DFT results

Compound & System & Method & Remark & A$_{iso}$(¹⁷⁷Hf) [MHz] & Dipolar ¹⁷⁷Hf hyperfine coupling constant T (A∥ = a$_{iso}$ + 2T) [MHz] \\
\hline
baddeleyite-type hafnia & Ba$_{Hf}$–Cu$_{i}$ complex, charge 0, spin 1/2, about C1 symmetry, nucleus: Hf with 7 O at 2.05 to 2.30 Å, 3.8 Å from the atom with the most spin & DD-PBE0 on HSE06 geometries & hardly checked against measurements for such a metal; the isotropic part lacks core polarization & 5.41 & 1.03 \\